Computed values

Task: estimate the r2SCAN result for Hf2RhCu in P4/mmm.
Answer: formation energy -0.50 eV atom⁻¹